HSE06 gives the vacancy–oxygen complex (VN–ON) in β-Si$_3$N$_4$ (P6$_3$/m) (N sites: CN = 3 to Si, d$_{avg}$ = 1.73 Å, and CN = 3 to Si, d$_{avg}$ = 1.74 Å, M = 0 μB (q = -2), 1 μB (q = -3)) (remark: such energies were too low in their lab check) a vertical absorption energy for exciting an electron from the defect at charge -3 to the conduction band of 1.66 eV and a vertical PL energy, valence band hole captured by the defect at q = -3 of 4.10 eV.
collision-limit rate theory on CCSD(T)//ωB97X-D3(BJ) predicts that the gas-phase protolysis HfH3(CH3O) + H2 → HfH4 + CH3OH (remark: the same calculation in ωB97M-V missed its lab check on rates; no saddle was found, and the real rate may be far lower) has a base-10 logarithm of an upper limit to the limiting high-pressure rate constant k$_∞$ in cm³ molecule⁻¹ s⁻¹ at 100 °C of -39.7, a base-10 logarithm of an upper limit to the limiting high-pressure rate constant k$_∞$ in cm³ molecule⁻¹ s⁻¹ at 200 °C of -33.0, a base-10 logarithm of an upper limit to the limiting high-pressure rate constant k$_∞$ in cm³ molecule⁻¹ s⁻¹ at 300 °C of -28.6 and a base-10 logarithm of an upper limit to the limiting high-pressure rate constant k$_∞$ in cm³ molecule⁻¹ s⁻¹ at 400 °C of -25.6.
r²SCAN ΔSCF on r²SCAN+rVV10 geometries predicts that a surface Hf atom (bonded to 5 O and H; 0.9 Å below the adsorbate-free surface's top heavy atom; one of 2 alike) beside reacted GeH4 (split into GeH3 (on O) and H (on Hf)) on bare m-HfO$_2$(001) surface (coverage 0.95 × 10¹⁴ cm⁻²) (remark: its lab check passed, but had no case like this; the surface is metastable, as it has a lower form; its calibration, in a metal, may not carry over; other products may be lower; less sure for a transition metal in a compound) has a binding energy E$_b$ of the hafnium 4f7/2 level with respect to the vacuum level of the surface without adsorbates (calibrated to one measured line) of 22.11 eV.
PBEsol predicts that the band of the symmetric Ru-N stretch of NH2 bonded to two Ru (one mode per cell) at the reacting site before the step NH2* → NH* + H* (earlier: NH2 is adsorbed alone) on clean Ru(0001) surface (1.0 nm² surface cell) (remark: such values missed their lab check in r2SCAN+rVV10) has a wave number (harmonic) of 518 cm-1.
harmonic transition-state theory on rev-vdW-DF2 gives the reaction CH3OH* → CH3O* + H* on Ir(211) precovered with 1.6 hfac per nm² (1.82 nm² cell, hfac: hexafluoroacetylacetonate) (remark: this method missed its lab check on clean surfaces' barriers) a log10 of the forward rate constant in s⁻¹ at 200 °C of 5.8, a log10 of the forward rate constant in s⁻¹ at 300 °C of 7.1, a log10 of the forward rate constant in s⁻¹ at 400 °C of 8.0 and a log10 of the reverse rate constant in s⁻¹ at 300 °C, per site at unit coverages of 3.1.
r2SCAN predicts that Cu substituting for Si at the coincidence interface of Si-terminated CoSi2(111) with Ti(0001) (one solute atom per 0.86 nm², matched at 7:12 surface cells, rotated by 10.9°, Ti strained by -2.2% and -2.2%) (remark: not checked against measurements; an idealized interface, with no sites tried inside the Ti; the partner has distorted; the host has moments that may be an artifact; the interface was relaxed in a higher electronic state) has a ΔE$_{seg}$ for the lowest-energy segregation site, bulk CoSi$_2$ substitutional reference (negative = attractive) of -0.31 eV.
ωB97M-V/SMD//B3LYP-D4 with 12 explicit outer waters plus a DLPNO-CCSD(T) correction found without them gives H⁺ release from aqueous [Bi(C$_2$O$_4$)(H$_2$O)$_6$]⁺ yielding dissolved [Bi(C$_2$O$_4$)(OH)(H$_2$O)$_3$] plus 2 H$_2$O (ligand, in any protonation state: oxalate) (remark: the same calculation in ωB97M-V/SMD missed its lab check; the method's mean absolute error on like measurements is 1.9 log units) an ionisation constant pKa at 25 °C of 5.2.
r2SCAN gives interstitial O at the Ga core of the 90° Shockley partial in GaSb (F-43m) (Burgers vector 1/6⟨112⟩, line along ⟨110⟩, glide plane (111), core structure: glide set, with the double-period reconstruction, one defect per 17.3 Å of line) (remark: this method missed its lab check in Si) a defect–dislocation interaction energy, attraction counted as positive, Fermi energy 0.07 eV above the valence band edge of 1.06 eV and a defect–dislocation interaction energy, attraction counted as positive, Fermi energy 0.37 eV above the valence band edge of 1.06 eV.
ωB97M-V//ωB97X-D3(BJ) predicts that the gas-phase dissociation MoCl2(NCMe)⁻ → MoCl(NCMe)⁻ (rearranged) + Cl (NCMe: acetonitrile) (remark: not checked against measurements; a ground state's spin is unsure; the ion may have a lower form) has an energy change on dissociation at 0 K of 4.49 eV.
transition-state theory with Eckart tunneling on PBE0-D3(BJ)//ωB97X-D3(BJ) gives the gas-phase reaction Ru(C2H5)Cp(CO)2 + Si(OH)(OSiH3)3 → Ru(C2H5)(OH)(CO)2 + Si(OSiH3)3(cyclo[CHCHCHCHCH]) (second reactant: a molecular model of a lone silanol; surface modeled: silica) (remark: not checked against measurements; another of the model's groups binds in the highest saddle, which may lie too low) a decadic logarithm of the reaction rate constant in cm³ per molecule per second at 100 °C in the high-pressure limit of -45.8, a decadic logarithm of the reaction rate constant in cm³ per molecule per second at 200 °C in the high-pressure limit of -38.8, a decadic logarithm of the reaction rate constant in cm³ per molecule per second at 300 °C in the high-pressure limit of -35.1 and a decadic logarithm of the reaction rate constant in cm³ per molecule per second at 400 °C in the high-pressure limit of -32.5.
PBEsol gives O-deficient, N-doped monoclinic Hf$_{0.5}$Zr$_{0.5}$O$_2$ (P21/c), 3.12% of anion sites holding N and 1.56% of O sites empty for charge neutrality (lattice-matched to the polar phase's (001) plane under -2% biaxial strain, own minimum-energy orientation, cation disorder from a single Hf$_{16}$Zr$_{16}$O$_{61}$N$_2$ SQS) (remark: not checked against measurements) a relative energy with respect to the ferroelectric Pca2_1 film of -50.6 meV per formula unit.
rev-vdW-DF2 predicts that SiN(CH$_3$)$_2$_ads + H_ads -> HN(CH$_3$)$_2$_ads + Si_ads on CoSi$_2$(110) (mixed Co/Si-terminated) (remark: not checked against measurements) has a reaction energy E$_{rxn}$, non-interacting separate adsorbates of 0.31 eV.
TASK predicts that a near-interface In vacancy at Al$_2$O$_3$ on In-terminated InP(001) (interface 1, upper (001) surface of InP, cation-terminated, adjoining Al$_2$O$_3$: site 0.2 Å within InP, bonded to 3 O + 2 P) (remark: one site in one model; one charge is only metastable; the defect moves or rebonds away from this site; includes a wider rearrangement of the stack; the same calculation in HSE06 missed its lab check) has a defect transition level (+2/+1) above E$_V$ of InP of -0.13 eV and a defect transition level (+1/0) above E$_V$ of InP of 3.07 eV.
r²SCAN+rVV10 gives OH adsorbed on GaN(10-10), with one OH on each top Ga and one H on each top N (coverage 1.01 per nm², intact) (remark: at best metastable, as a reacted form is lower in r2SCAN+rVV10) a total Bader charge summed over the adsorbate atoms, net of nuclear charge of -0.11 e, a vacuum level shift upon adsorption of 0.13 eV and a magnitude of the net Hirshfeld spin moment on the adsorbate of 0.88 μ_B.
HSE06 predicts that the hydrogen–aluminum complex ($\mathrm{H_{i}}$–$\mathrm{Al_{Zr}}$) in ordered Hf$_{0.5}$Zr$_{0.5}$O$_2$ (Pc) (total spin moment of 1 μB in the -1 charge state and 0 μB in the -2 charge state, with a metastable structure in the -2 charge state) (remark: one charge is never the lowest (negative U); from an extrapolated curve; such barriers missed their lab check, and real ones can be far lower) has a non-radiative electron-capture barrier by Marcus theory, starting from charge state -1 of 0.16 eV.
ωB97X-D3(BJ) gives the reactant complex of the gas-phase ligand exchange W((CH3)3CN)2(N(CH3)2)2 + BH3 → WH((CH3)3CN)2(N(CH3)2) + BH2N(CH3)2 (multiplicity: singlet) a r(W–N) of the scissile bond of 2.16 Å, a Mayer bond index of the W-N bond that the reaction cleaves of 0.50, a r(B–H) of the scissile bond of 1.24 Å, a Mayer bond index of the B-H bond that the reaction cleaves of 0.80, a W-H bond distance (bond that forms during the reaction) of 2.27 Å and a Mayer bond order of the new W–H bond made by the reaction of 0.15.
r2SCAN gives an O atom (bonded to 2 In and 2 Zn; 2.90 Å from the defect) at interstitial H (charge -1; as a hydroxyl; nearest metals Zn at 2.2 Å, In at 2.4 Å, In at 2.5 Å, In at 2.7 Å and In at 3.1 Å) in a-InZnO (In:Zn = 5:1) (remark: such values missed their lab check; a learned potential made the glass; the structure isn't a minimum in HSE06; it may ionize in a larger cell; metals trap two of the electrons, and in HSE06 such forms are almost never as stable as charge +1; includes a lasting rearrangement of the glass; the sign means little, as η is near 1) a ¹⁷O quadrupolar coupling constant C_Q of -3.36 MHz and a η$_Q$ of 0.93.
r2SCAN gives an O atom (bonded to 1 In and 3 Zn; 3.38 Å from the defect) at an O vacancy holding one H (charge +1; as H on metal; the missing O was bonded to 1 In and 3 Zn; nearest metals Zn at 1.8 Å, Zn at 2.0 Å, In at 2.4 Å, Zn at 2.5 Å and Zn at 3.0 Å) in a-InZnO (In:Zn = 1:3) (remark: such values missed their lab check; a learned potential made the glass) a ¹⁷O quadrupolar coupling constant C_Q of -3.36 MHz and a η$_Q$ of 0.34.
r²SCAN+rVV10 predicts that perovskite BaZrO3 with 1 Zr for Ba and 1 Ba vacancy in 8 formula units (lowest arrangement found, stress-free, space group Pmm2) (remark: not checked against measurements) has an average distance from Ba to its bonded neighbors of 2.858 Å, a shortest Ba bond length of 2.641 Å, an effective coordination number of Ba of 10.3, a Δr$_{max}$(Ba) from the ideal site of 0.34 Å, an average distance from Zr to its bonded neighbors of 2.115 Å and a shortest Zr bond length of 2.037 Å.
ωB97X-D3(BJ) gives gaseous TaH3(CH3S)Cp a dipole moment of 1.61 D.
HSE06 gives a defect pair of vanadium at the silicon position and germanium at the silicon position in 4H-SiC (4H polytype, charge 0, spin 1/2, on the hexagonal site of Si and the quasi-cubic site of Si, about Cs symmetry, nucleus: V with 4 C at 1.95 to 1.98 Å, part of the defect and with the most spin) (remark: transition-metal guests' couplings missed their lab check; the orbital term is left out, and may be large) an A$_{iso}$(⁵¹V) of -63.2 MHz and a ⁵¹V anisotropic hyperfine coupling constant b (A$_∥$ = A$_{iso}$ + 2b) of -94.3 MHz.
detailed balance with unit sticking on r²SCAN+rVV10//rev-vdW-DF2 gives CH$_3$CH(CH$_3$)CH$_3$ on the θ-CuAl$_2$(101) surface terminated by Al and Cu (remark: the same calculation in rev-vdW-DF2 missed its lab check on binding energies) a common logarithm of the desorption rate coefficient k$_{des}$ in s⁻¹ at 200 °C of 11.9, a common logarithm of the desorption rate coefficient k$_{des}$ in s⁻¹ at 300 °C of 12.4 and a common logarithm of the desorption rate coefficient k$_{des}$ in s⁻¹ at 400 °C of 12.7.
rev-vdW-DF2 predicts that an ordered monolayer of the phosphonic acid C6H2F5O3P (R-PO(OH)2 → RPO3H* + ½ H2, R = pentafluorophenyl) on bare Al(111) surface (3.63 molecules/nm², 2 per cell) (remark: this kind of calculation missed its lab check) has a film thickness from the topmost atom of the uncoated substrate to the topmost atom of the monolayer, ignoring hydrogen of 8.1 Å.
PBEsol ΔSCF on HSE06+D3(BJ) geometries predicts that an O atom (bonded to 3 Hf at 2.02 to 2.20 Å; 2.2 Å from the defect's centre; 4.1 Å into the amorphous HfO2 from the interface) at an O vacancy (charge +2; 3.2 Å into the amorphous HfO2 from the interface) in a stack of HfO$_2$ (amorphous) on WS$_2$ (monolayer) (remark: atoms' shifts narrowly missed their lab check; one small model of the interface) has an E$_B$(O 1s, with defect) − E$_B$(O 1s, same atom without defect) of 0.79 eV, an initial-state contribution to the O 1s core-level shift relative to the same atom without the defect of 0.88 eV and a contribution of final-state screening to the oxygen 1s XPS shift compared with the same atom without the defect of -0.09 eV.
HISS predicts that low-density amorphous InGaZnO$_4$ (4.75 g/cm³) with one O atom replaced by Cl (O site originally coordinated by three Zn at 1.95, 2.00 and 2.05 Å and one In at 2.06 Å) (remark: a learned potential made the glass; not checked against measurements; one site in one model; includes a lasting rearrangement of the glass) has an energy of the oxygen vacancy filling reaction with half a molecule of Cl$_2$ (defect charge 0 unfilled and +1 filled, Fermi level at the conduction band minimum, negative if favoured) of -2.14 eV.
HSE06 (partly with r²SCAN force constants) + T-matrix and Boltzmann transport gives molybdenum at the indium position (MoIn) in wurtzite InN (defects of charge +3 at 1 × 10²⁰ cm⁻³, no scattering by free electrons or holes) (remark: the same calculation in r2SCAN missed its lab check on dopants that give free carriers; the change in the bonds probably reaches beyond the atoms calculated; from a small supercell, whose images affect the defect strongly) an average inverse relaxation time for phonon-defect scattering at 0.5 THz (mass term only) of 0.00048 ns⁻¹, an average inverse relaxation time for phonon-defect scattering at 1 THz (mass term only) of 0.0079 ns⁻¹, an average inverse relaxation time for phonon-defect scattering at 1.5 THz (mass term only) of 0.043 ns⁻¹, an average inverse relaxation time for phonon-defect scattering at 2 THz (mass term only) of 0.15 ns⁻¹, an average inverse relaxation time for phonon-defect scattering at 3 THz (mass term only) of 2.0 ns⁻¹ and an average inverse relaxation time for phonon-defect scattering at 4 THz (mass term only) of 3.7 ns⁻¹.
r²SCAN+rVV10//rev-vdW-DF2 gives the reaction Zr(cyclo[C(CH2)CHCHCHCH])(CH3O)(MeCp)(CH3)* → Zr(CH3O)(MeCp)(CH3)* + cyclo[C(CH2)CHCHCHCH]* on Si-terminated ZrSi2(021) (axes c < a < b) (remark: this method puts whole depositions too far uphill) a reaction energy E$_{rxn}$, non-interacting separate adsorbates of -1.16 eV.
r2SCAN gives an extra Ge atom in organosilicate low-k glass (SiCOH) with one methyl group bonded to each Si (q = +2, average of the lowest-energy sites of the cells) (remark: this method missed its lab check; the glass is a bond-switching model) a shortest Ge–X distance (X = any atom) of 1.88 Å.
BEEF-vdW on rev-vdW-DF2 geometries gives an ordered monolayer of the carboxylic acid C13H10O2 (R-COOH → RCOO* + H*, R = biphenyl-4-yl, H* on a surface anion) on bare rutile SnO2(110) (remark: this kind of calculation missed its lab check; sensitive to the slab's thickness; at one density or more, not every molecule is bonded to the surface; at one density or more, protons moved, so the layer isn't quite the equation's product) a surface density that minimises the energy per adsorbed molecule (2.33, 3.11 and 4.66 compared) of 2.33 molecules/nm².
optB88-vdW//rev-vdW-DF2 predicts that the surface reaction Rh(CH$_2$CHCH$_2$)(CO)$_2$* ⟶ Rh(CH$_2$CCH$_2$)(CO)$_2$* + H* over Si-terminated MnP-type RhSi (011) (b < a < c) bearing 12.6 Si per nm² of precoverage (supercell area of 1.58 nm²) (remark: the same calculation in rev-vdW-DF2 missed its lab check on clean surfaces' barriers; an adsorbed state may be short-lived; the barrier may be too high, as the path starts above the reactants' lowest state; the search may have missed a lower arrangement of the layer) has an energy barrier for the surface reaction from the adsorbed initial state of 1.97 eV.
r²SCAN with semicore states gives an In atom (bonded to 5 O at 2.07 to 2.27 Å) in non-crystalline In–Ga–Zn oxide with [In]:[Ga]:[Zn] = 10:1:1 (undefected host, quenched structure no. 7) (remark: such values missed their lab check, which had only other elements; a learned potential made the glass) a C_Q (e²qQ/h) of ¹¹⁵In of 180 MHz.
rev-vdW-DF2//r²SCAN+rVV10 predicts that the ligand transfer F* + AlCl(CH3)2 → CH3* + AlFCl(CH3), which hands CH3 to a top Al atom (originally bonded to 3 O and 3 F; already with 1 CH3 in place of as many F) on fluorinated α-Al$_2$O$_3$(0001) with 15.3×10¹⁴ F/cm² (1.37 nm² supercell) (remark: r2SCAN+rVV10 missed its lab check on barriers; a lower path may exist; a surface atom is also pulled from its site; other bonds change too) has an energy barrier from the adsorbed state of 1.63 eV, a transition-state energy relative to the separated reactants of 1.24 eV and an activation energy of the reverse reaction, measured from the adsorbed products of 0.96 eV.